Formula, Space group, System, Method, Remark, Result
a-InGaZnO4 model prepared by cooling at 270 K/ps, -, "H atom (neighbours Ga at 1.74 Å (which has 4 O), In at 1.97 Å (4 O); nearest O at 2.45 and 2.50 Å) at an O vacancy holding two H (charge 0; as two H on metals; the missing O was bonded to 2 In and 2 Ga; nearest metals Ga at 1.8 Å, In at 2.1 Å, Ga at 2.4 Å, In at 2.5 Å and In at 3.6 Å)", r2SCAN meta-GGA, "such values missed their lab check, which had only other elements; a learned potential made the glass", electric quadrupole coupling constant C_Q of the ²H nucleus 0.068 MHz; quadrupole asymmetry parameter η 0.06
amorphous SiO2 with 4.1 OH groups/nm², -, "C atom (in a molecule with no bond to the surface; bonded to 3 C and Ru; one of 3 alike) of intact adsorbed (2,4-dimethylpentadienyl)(ethylcyclopentadienyl)ruthenium, adsorbed at a surface density of 0.69 × 10¹⁴ per cm²", HSE06 ΔSCF on r2SCAN+rVV10 geometries, "not checked against measurements; one small patch, and a learned potential made the glass; the surface is metastable, as it has a lower form", "core-level C 1s binding-energy shift (relative to C bonded to 3 C and Ru in gaseous Ru(EtCp)(dmpd), 1.43, 1.43, 1.50 and 2.15 Å from its heavy neighbours) 0.20 eV"
the Al vacancy on Al/Ru-terminated Os2Al3-type Ru2Al3(110), -, ideal cut, r2SCAN meta-GGA, not checked against measurements; its lowest form is Ru vacancy plus Ru on Al's site; this ideal face wouldn't be stable in equilibrium; uses lower magnetic states in which it wasn't relaxed, "effective formation energy, measured from the perfectly stoichiometric bulk crystal at 300 °C 1.82 eV"
"P21/c HfO2 with 9.38% of the cations replaced by Be, charge-balanced by O vacancies at 4.69% site concentration", -, "fully relaxed, single Hf29Be3O61 SQS", r2SCAN meta-GGA, not checked against measurements; the polar phase is strongly distorted; a more distorted form of the stress-free polar phase is lower, energy relative to the polar orthorhombic Pca2_1 phase -73.2 meV per formula unit
Si, Fd-3m, "intrinsic SF on (111), 3% out-of-plane tensile strain, with work against the resulting constant stress counted in the energy, periodic array with 45 Å spacing", r2SCAN meta-GGA, not checked against measurements; a shift away from the gap comes only from the repetition, theoretical decrease in band gap 0.018 eV; valence band edge shift with respect to the perfect crystal 0.055 eV; conduction band minimum relative to that of the pristine bulk 0.038 eV
TiSi2, Cmcm, "interstitial F, under 1 bar each of HF and H2, if no compound forms", r2SCAN+rVV10 on rescaled r2SCAN geometries, not checked against measurements, common logarithm of the equilibrium F-to-host atom ratio in solid solution at 100 °C -46.3; common logarithm of the equilibrium F-to-host atom ratio in solid solution at 400 °C -27.7; common logarithm of the equilibrium F-to-host atom ratio in solid solution at 800 °C -19.0
AlH2F adsorbed on the Al-terminated Al3Ta(110) surface, -, -, rev-vdW-DF2, this method missed its lab check, "chemisorption or physisorption energy (negative if bound) -2.03 eV; ΔEf (vs. Al(s), HF(g), H2(g)) -2.47 eV"
MgO (magnesium oxide), -, "B_Mg center, +1 charge state, B displaced from the lattice site on relaxation, without phonon–carrier scattering", PBEsol (partly with r2SCAN force constants) + T-matrix and Boltzmann transport, the same calculation in r2SCAN missed its lab check on dopants that give free carriers; the defect's scattering is probably a little low, defect density threshold for 10% suppression of κph at T = 300 K 2.8e+19 per cm³; defect density threshold for 50% suppression of κph at T = 300 K 4.5e+20 per cm³
bare β-Si3N4(0001), -, "N atom (in C4H11NSi; bonded to 2 C and Si, and to Si of the surface) of reacted SiMe3(NMe2) (split into C4H11NSi (on N and Si), H (on N) and CH3 (on Si)), coverage 0.67 per nm²", PBEsol ΔSCF on r2SCAN+rVV10 geometries, "not checked against measurements; the surface is metastable, as it has a lower form; other products may be lower", N 1s BE shift referenced to N attached to 2 C and one Si in TMSDMA vapor 2.72 eV
pristine (100) surface of TiN, -, "tetrakis(dimethylamido)molybdenum adsorbed on a full inhibitor layer of acetylacetone (enol) (bound by Hacac → C5H7O2* + ½ H2; 3.4 per nm²), less one molecule per cell,, 1.78 nm² of surface per supercell", optB88-vdW//r2SCAN+rVV10, not checked against measurements, ΔE_ads for the molecularly adsorbed state (negative = stable) -0.83 eV
wurtzite-type AlN with boron substituted on 16.7% of the cation sites, -, "(0001) layer under equibiaxial strain of +1%, one Al40B8N48 special quasi-random cell, domain-wall-free polarity inversion through the h-BN-like layered structure", HSE06 on r2SCAN+rVV10 geometries, -, theoretical band gap Eg (at the transition state) 4.37 eV
HCl adsorbed on Si-terminated tetragonal MoSi2(112) precovered with 8.1 Cl per nm², -, 1.24 nm² cell, rev-vdW-DF2, the surface itself rearranges; the layer rearranges into a lower form than its reference; may include a further rebuilding of the surface, net Bader charge of the adsorbate -0.01 e; work function shift upon adsorption 0.17 eV; maximum harmonic vibrational wavenumber of the adsorbate 2757 cm-1
gaseous InMe(vinyl), -, name: methyl(vinyl)indium, PBE0-D3(BJ)//ωB97X-D3(BJ), not checked against measurements, IE_v 6.93 eV; adiabatic ionization energy 5.87 eV; vertical first electron affinity 0.84 eV; adiabatic EA 1.31 eV; anion vertical electron detachment energy (VEDE) 1.58 eV
hexagonal La2O3, -, "Al_La center, charge -1, spin 1/2, about Cs symmetry, nucleus: La with 7 O at 2.41 to 2.94 Å, with the most spin, mean of 2 alike", r2SCAN on HSE06 geometries, "hardly checked against measurements for such a metal; the cell is far too small for this state; the orbital term is left out, and may be large; the isotropic part lacks core polarization", isotropic part of the ¹³⁹La hyperfine tensor 25.4 MHz; anisotropic ¹³⁹La hyperfine coupling constant b (A∥ = a + 2b) 8.52 MHz
W, Im-3m, "step running along the [1-11] direction on the (110) facet, unreconstructed, monatomic step, from vicinal (4 3 -1), terrace width 9.0 Å", RPBE on rescaled PBEsol geometries, such dipoles came out smaller than the few measured ones, step dipole moment per repeat unit (positive when it reduces the work function) 0.177 D
amorphous InGaO_x (In/Ga = 1/1), -, "O atom (bonded to 2 In and 1 Ga; 3.24 Å from the defect) at interstitial H (charge -1; as H on metal; nearest metals Ga at 1.8 Å, In at 2.0 Å, In at 2.7 Å, In at 3.1 Å and In at 3.4 Å)", r2SCAN meta-GGA, such values missed their lab check; a learned potential made the glass; usually not the lowest form at this charge; includes a lasting rearrangement of the glass, ¹⁷O quadrupole coupling constant (C_Q) 5.28 MHz; quadrupole asymmetry parameter η 0.31
Cu_2 cluster on the clean m-ZrO2(-111) surface, -, "lowest-energy geometry found, no chemical reaction with the support", r2SCAN+rVV10, this method missed its lab check, "binding energy per atom relative to isolated adatoms (positive = bound) 0.84 eV; detachment energy of one atom to an isolated adatom 1.68 eV; E_f/atom, referenced to the bulk metal 1.67 eV; E_bind per atom, free-atom reference (positive = stable) 2.47 eV"
dissociation of IrHF into IrF and H in the gas phase, -, -, r2SCAN-D4//ωB97X-D3(BJ), "not checked against measurements; includes a large, rough spin-orbit shift; a ground state's spin is unsure", BDE(0 K) 2.87 eV
clean GaAs(001)-c(4×4)β, -, "reaction 2 As (top layer) → As2(g) + a dimer vacancy (desorption of a group V dimer) at the two atoms of one dimer (bare As and bare As), the dimer is the middle one of its block, 1.28 nm² cell", rev-vdW-DF2//r2SCAN+rVV10, not checked against measurements; for the first to leave a perfect terrace, "net reaction energy to the desorbed, separated products 4.27 eV"
Cl substituting for Si at the coincidence interface of Pnma NiSi(010) with two sheets of graphene, -, "solute coverage of one atom per 1.13 nm², surface unit cells matched 4:21, relative rotation 12.6°, 2.4% and 1% strain on graphene", r2SCAN+rVV10, "the same calculation in r2SCAN missed its lab check; an idealized interface, with no sites tried inside the graphene", "Rice-Wang strengthening energy per solute atom (positive = strengthening, negative = embrittling), solute remaining on the NiSi surface -0.61 eV; segregation-induced change in W_sep per unit area (solute staying on the NiSi fracture surface) -0.09 J/m2"
an isolated pair of neutral Zr and Ru atoms, -, "lowest electronic state found, positive if the Ru end is positive", scalar-relativistic r2SCAN, -, dipole moment μ at an interatomic distance of 0.7 Å -3.62 D; dipole moment μ at an interatomic distance of 0.8 Å -1.44 D; dipole moment μ at an interatomic distance of 0.9 Å -2.07 D; dipole moment μ at an interatomic distance of 1 Å -2.40 D; dipole moment μ at an interatomic distance of 1.1 Å -2.55 D; dipole moment μ at an interatomic distance of 1.2 Å -2.05 D
a-InGaZnO (In:Ga:Zn = 4:2:3), -, "In atom (neighbours O at 2.14, 2.15, 2.18 and 2.21 Å; nearest metal In at 3.09 Å; 1.96 Å from the defect) with the most spin in its sphere at an O vacancy (charge +1; the missing O was bonded to 2 In and 1 Zn; nearest metals In at 2.0 Å, Zn at 2.1 Å, In at 2.2 Å, Ga at 3.5 Å and In at 3.5 Å)", r2SCAN meta-GGA, a learned potential made the glass; it may ionize in a larger cell; this form is never the stable one in HSE06, site-projected s spin magnetisation (PAW sphere) 0.102 electrons; np↑ − np↓ within the atomic PAW sphere 0.047 electrons; local d spin magnetization in the PAW sphere 0.006 electrons
reaction H2O + P(O)(OH)2(OB(OH)2) → H3PO4 + B(OH)3 in aqueous solution, -, "pure water as a continuum only, non-dissociated solutes at 1 mol/L", DLPNO-CCSD(T)/CBS//B3LYP-D4 plus ωB97M-V/SMD solvation, checked against only a few measurements, reaction Gibbs energy ΔrG at 25 °C -16.2 kJ mol⁻¹
gaseous Si(allyl)Cl3, -, -, PBE0-D3(BJ), -, "shortest centre–ligand Si–C bond length 1.859 Å; maximum centre–ligand Si–C bond distance 3.718 Å; Si-Cl bond distance, center to ligand 2.035 Å; IAO charge on the central Si 1.16 e; net Bader charge on the Si center 2.90 e"
gaseous GeFBr3, -, name: tribromofluorogermane, B2GP-PLYP-D3(BJ)//ωB97X-D3(BJ), -, IE_v 10.95 eV
decomposition of surface-bound CH2NH2 to surface-bound CH2NH and hydrogen adatom on Ru(0001), -, -, r2SCAN+rVV10//rev-vdW-DF2, not checked against measurements, ΔEr (each adsorbed species calculated separately) -0.23 eV
cubic BAs, F-43m, O_As center, DD-RSH-CAM, this method missed its lab check on levels, 0–0 transition energy for hole capture starting from charge state -1 1.17 eV; Franck–Condon shift for hole capture at charge -1 0.16 eV; average vibrational quantum for hole capture by a center of charge -1 42 meV; lower bound to the Huang-Rhys S factor for hole capture at a centre in charge state -1 3.8; classical barrier for nonradiative hole capture in charge state -1 1.58 eV; emission maximum assuming radiative hole capture by a center of charge -1 1.01 eV
Al, Fm-3m, "randomly located nitrogen interstitial defects (N_i), 5.8 defects per 100 lattice sites", GGA-PBEsol, -, DOS at EF 0.38 states/(eV atom)
gaseous W(C6H5O)6 (C6H5O has SMILES [O-]c1ccccc1), -, "from the crystal with space group P21/c, 4 formula units per primitive cell", rev-vdW-DF2, -, permanent electric dipole moment (μ) 0.90 D; mean bond length ⟨d(W–O)⟩ 1.926 Å
the reaction AlH(CH3)2* + TiCl4* → AlH(CH3)2Cl* + TiCl3* on Al-terminated γ-TiAl(110), -, -, harmonic transition-state theory on rev-vdW-DF2, this method missed its lab check on barriers; a bond is so stretched that an adsorbate may be little more than its pieces, log10 of the backward rate constant in site⁻¹ s⁻¹ at 300 °C and unit coverages 8.4
gaseous triisopropylgallium (Ga(iPr)3), -, "C atom (bonded to 3 H and C; one of 6 alike), isolated-molecule calculation", r2SCAN ΔSCF on r2SCAN+rVV10 geometries, "its lab check passed, but lacked some of these elements", "C 1s binding energy (referenced to the vacuum level, calibrated to one measured line) 290.16 eV; C 1s binding energy shift relative to C bonded to 4 H in gas-phase CH4 -0.68 eV; initial-state contribution to the C 1s core-level shift relative to C bonded to 4 H in gas-phase CH4 0.17 eV; core-hole screening part of the C 1s CLS relative to C coordinated to 4 H in an isolated CH4 molecule -0.85 eV"
"Ga(NMe2)3 adsorbed on hydroxylated bixbyite In2O3(111), with 3.4 bridging OH per nm²", -, "coverage 0.56 per nm², intact", rev-vdW-DF2//r2SCAN+rVV10, "not checked against measurements; counts from the monomer, though the vapour can be largely dimers; a bond of the surface opens", "E_slab+ads − E_slab − E_ads,free -2.34 eV"